{"compound": "an O vacancy with added F near the interface of amorphous SiO2 on amorphous InGaZnO4", "system": "0.1 Å into the amorphous SiO2 from interface 2", "method": "HSE06 hybrid DFT", "remark": "one site in one model; not checked against measurements", "binding energy (positive if bound) relative to interstitial F 3.8 Å into the amorphous SiO₂, Fermi level at the CBM of amorphous InGaZnO₄ [eV]": 2.82}